DFT-HSE06 run on Hg2MgS3 in #9, +1.2% uniaxial strain parallel to [010] finished: cell volume per atom = 25 Å³ per atom
PET-MAD-S 1.6 (machine-learned potential) run on ordered ZnSe0.25Te0.75 in #65 finished: formation energy per atom = -0.3 eV per atom
DFT-PBEsol run on CuEuFTe in #129 finished: net magnetization = 1.8 Bohr magnetons per atom
DFT-PBEsol run on layered perovskite O4Sr2Ti, +4.5% uniaxial strain parallel to [110] finished: lattice parameter a = 3.946 Å, c-axis lattice parameter = 12.39 Å, ρ_calc = 4.951 g/cc, average nearest-neighbour interatomic distance = 2.104 Å, shortest Sr–X distance (X in the first shell) = 2.445 Å, maximum distance from Sr to its first-shell neighbors = 2.870 Å; vs observed: unstrained O4Sr2Ti (I4/mmm): density = 4.7 g/cm³; unstrained O4Sr2Ti (K2NiF4 type, I4/mmm): a = 3.886, c = 12.597 Å